r2SCAN+U predicts that LaVP2O8 [C2/m, monoclinic] has a minimum phosphorus–oxygen bond distance d_min of 1.53 Å, a minimum vanadium–oxygen bond distance d_min of 1.97 Å and a minimum lanthanum–oxygen bond distance d_min of 2.56 Å. r²SCAN predicts that BaInGa [P-6m2] has a minimum indium–gallium bond distance d_min of 2.69 Å and a minimum barium–indium bond distance d_min of 3.75 Å. r²SCAN predicts that In3Ag4Sc2 [P-3m1, trigonal] has a minimum silver–indium bond distance d_min of 2.86 Å and a minimum scandium–silver bond distance d_min of 2.86 Å. r²SCAN gives HfTi5N4 [C2/m] a minimum titanium–nitrogen bond distance d_min of 2.05 Å and a minimum hafnium–nitrogen bond distance d_min of 2.16 Å.